Simulation summary

formula & space group & method & theoretical largest gap near E$_{F}$ [eV] & theoretical energy gap between occupied and unoccupied states [eV] \\
\hline
Cd2SnO4 & Pbam & HSE06 & 2.068 & 2.068 \\
Rb$_{2}$Se$_{5}$ & C2/m & HSE06 & 1.620 & 1.620 \\